DFT results

Compound  System  Theory  Remark  Result
rearranged form of amorphous InGaZnO4 with OH, then modified (added HF: 5.2 per nm²)  recoil ejection of F from the surface, kick along the outward normal to the F atom, which has 1 F-Zn bond to the surface and lies 0.69 Å below the highest atom, 1.16 nm² cell at 0 K, one trajectory after a recoil of 6.383 eV  r2SCAN molecular dynamics  the fragment may still share charge with the slab where its flight was stopped; a learned potential made the glass  fluorine height increase Δh at 6.78 fs 0.54 angstrom; fluorine height increase Δh at 13.95 fs 1.08 angstrom; fluorine height increase Δh at 20.32 fs 1.52 angstrom; fluorine height increase Δh at 28.45 fs 2.06 angstrom; fluorine height increase Δh at 37.25 fs 2.58 angstrom; fluorine height increase Δh at 46.25 fs 3.06 angstrom
initially bare Al(110), then modified (added F: 8.9 per nm²)  recoil ejection of F from the surface, kick along the outward normal to the F atom, which has 1 F-Al bond to the surface and is outermost, 0.90 nm² cell at 0 K, one trajectory after a recoil of 8.492 eV  r2SCAN molecular dynamics  -  fluorine height increase Δh at 6.02 fs 0.54 angstrom; fluorine height increase Δh at 13.06 fs 1.06 angstrom; fluorine height increase Δh at 20.13 fs 1.50 angstrom; fluorine height increase Δh at 30.59 fs 2.01 angstrom; fluorine height increase Δh at 43.24 fs 2.52 angstrom; fluorine height increase Δh at 57.59 fs 3.01 angstrom